Computed values

Calculations on ordered AlSb$_{0.2}$As$_{0.8}$ (space group R3m) with PBEsol yield a directionally averaged hole effective mass (harmonic mean) of 0.267 m0.
With PBEsol, we obtain for Co$_2$NiPt$_2$CuAl$_6$ (space group Pmm2) (+2.4% uniaxial deformation along [001]) an atomic volume of 13 Å³/atom.
Calculations on MoAg (space group Pm$\bar{3}$m) with PBE yield an atomic volume of 17 Å³/atom.
With PBE, we obtain for ordered Sc$_{0.6}$Al$_{0.2}$Ga$_{0.2}$N (space group Cm) a calculated band-gap energy of 0.6 eV.